We ran r2SCAN meta-GGA on Sn-doped InP (F-43m, 6.25% of P sites substituted, 1.2×10²¹ cm⁻³) (periodically repeated neutral impurity, at the pure host's r2SCAN+rVV10 lattice constants, SOC not included) (remark: not checked against measurements; its carriers are neither clearly free nor bound; the valence band edge is ill-defined) and found that its mean energy of the Sn p level in the valence band above the valence band edge is -0.16 eV, its bottom of the Sn p level in the valence band (above the valence band edge) is -0.35 eV, its top of the Sn-p-derived valence-band states above the valence band maximum is 0.06 eV, its occupation of the Sn p level in the valence band is 100 % and its share on Sn of the Sn p level in the valence band is 28 %.